First-principles data

PBE0-D3(BJ) gives gaseous [ZnH(vinyl)]2 a shortest Zn-H distance (centre to ligand) of 1.525 Å, a longest Zn-H distance (centre to ligand) of 1.966 Å, a shortest Zn-C distance (centre to ligand) of 1.917 Å, a longest Zn-C distance (centre to ligand) of 2.485 Å, an intrinsic atomic orbital charge on the central Zn of 1.20 e and a Bader charge on the central Zn of 0.84 e.